We ran r2SCAN+rVV10 on C4H4Mo2N2O6 in Pbca and found that its bulk modulus of elasticity is 46.5 GPa.